rev-vdW-DF2//r2SCAN+rVV10 gives AlMe3 adsorbed on bare 4H-SiC(11-20) (adsorbed as the whole molecule, 0.93 per square nanometre) (remark: the same calculation in r2SCAN+rVV10 missed its lab check; counts from the monomer, though the vapour can be largely dimers) an adsorption energy E_ads (negative = exothermic) of -2.96 eV.